Simulation summary

YPtSb (F-43m) by r²SCAN (remark: without LO-TO splitting) -> highest Γ-point phonon frequency 184 cm⁻¹
Na3CrCl6 (P-31c) by r²SCAN+U -> hull distance 2 meV per atom, crystallographic density Dx 2.29 g/cc
Co-Pd compound Co3Pd5 (#123) by r²SCAN -> Δa/a (%) per 1% ΔV/V 0.32, linear strain along c (%) per 1% increase in volume 0.36
BaSmCuS3 (Cmcm), holes by r²SCAN with spin–orbit coupling -> (PF/τ)_max (300 K) 9.3 ×10¹⁰ W/(m K² s), (PF/τ)_max (600 K) 22 ×10¹⁰ W/(m K² s), (PF/τ)_max (900 K) 30 ×10¹⁰ W/(m K² s)